The point defect As_Te (next to 1 Cd and 3 Zn) in cadmium zinc telluride CdZn₂Te₃ in No. 36 (1 in 18) was studied in r²SCAN, where its unit cell dimension a equals 13.17 Å, its length of lattice vector b equals 7.621 Å, its lattice parameter c equals 7.219 Å, its average distance from the dopant site to its 4 nearest neighbors equals 2.457 Å and its relative variation of the volume per atom equals -1.486 %. Within r²SCAN, the zirconium rhodium nitride Zr₃RhN in No. 63 is found to have a unit cell dimension a of 3.283 Å, a length of lattice vector b of 11.54 Å, a lattice parameter c of 8.900 Å, a crystal density of 7.696 g/cm3, a mean nearest-neighbour distance of 2.379 Å and a minimum interatomic distance of 2.278 Å. Within r²SCAN+D3(BJ), HfTeHI in No. 160 is found to have a unit cell dimension a of 3.743 Å, a lattice parameter c of 22.40 Å, a crystal density of 7.955 g/cm3, a mean nearest-neighbour distance of 2.536 Å and a mean interlayer distance of 7.467 Å. The point defect In_Al (5-fold site) in La-Cu-Ga-Al compound La₂CuGa₄Al₃ in No. 21 (1 in 9) was studied in r²SCAN, where its unit cell dimension a equals 6.159 Å, its length of lattice vector b equals 6.161 Å, its lattice parameter c equals 10.64 Å, its average distance from the dopant site to its 5 nearest neighbors equals 2.706 Å and its relative variation of the volume per atom equals 1.381 %. the La-Pd-Cd compound LaPdCd in No. 157 was studied in r²SCAN, where its unit cell dimension a equals 7.769 Å and its lattice parameter c equals 4.116 Å. Within r²SCAN+D3(BJ), the Hf-Ni-Bi compound HfNiBi in No. 51 is found to have a unit cell dimension a of 3.987 Å, a length of lattice vector b of 3.246 Å, a lattice parameter c of 10.04 Å, a crystal density of 11.41 g/cm3, a mean nearest-neighbour distance of 2.597 Å and a mean Bi NN distance of 2.703 Å. The point defect Cu_Ru in yttrium ruthenium phosphide YRu₄P₂ in No. 136 (1 in 16) was studied in r²SCAN, where its unit cell dimension a equals 7.433 Å, its lattice parameter c equals 3.754 Å, its average distance from the dopant site to its 9 nearest neighbors equals 2.590 Å and its relative variation of the volume per atom equals -0.421 %. Within PBEsol, Lu substituting for Pd in VPd3 in Pm-3m (1 in 24) is found to have a unit cell dimension a of 3.867 Å, an average distance from the dopant site to its 12 nearest neighbors of 2.805 Å and a relative variation of the volume per atom of 2.375 %.